HSE06 ΔSCF on r2SCAN geometries gives a Zn atom (with a share of the trapped electrons; neighbours O at 1.99, 1.99 and 2.17 Å; nearest metal Ga at 2.43 Å; 4.09 Å from the defect) at interstitial H (charge -1; as a hydroxyl; nearest metals In at 2.5 Å, Ga at 2.6 Å, Ga at 2.7 Å, In at 2.8 Å and Ga at 2.9 Å) in am-InGaZnO4 (remark: not checked against measurements; a learned potential made the glass; metals trap two of the electrons, and in HSE06 such forms are almost never as stable as charge +1; without the cell's charged background, about 0.2 eV higher per unit of positive charge) a core-level Zn 2p binding-energy shift (relative to its element's mean in the defect-free film) of 0.06 eV.

HSE06-D3(BJ)//r2SCAN+rVV10 gives RuO4 adsorbed on a full inhibitor layer of butylphosphonic acid (bound by BuPO3H2 + OH* → PC4H10O3* + H2O; 3.4 per nm²), less one molecule per cell, on amorphous SiO2 with 4.1 OH per nm² (1.45 nm² cell) (remark: not checked against measurements; one patch of a glass that a learned potential made; the slab has a lower form) a molecular adsorption energy (negative if bound) of -0.69 eV.